First-principles data

formula	system	method	density of states within about 0.2 eV of the Fermi level [states/eV per atom]	energy relative to the unstrained cell [meV/atom]	uniaxial stress, positive in tension [N/m]
WTaS4	ultrathin sheet, +4.5% uniaxial strain along the shortest lattice vector	GGA-PBE	0.388	21.16	4.623